| formula | symmetry | system | theory | ΔHf [eV/atom] |
|---|---|---|---|---|
| Ti₂AlC₀.₂₅N₀.₇₅ | P6₃/mmc, no. 194 | random solid solution | DFT (r2SCAN) | -1.17 |
| Ba₀.₄₈₆Ca₀.₅₁₄F₂ | Fm-3m, no. 225 | random solid solution | DFT (r2SCAN) | -4.16 |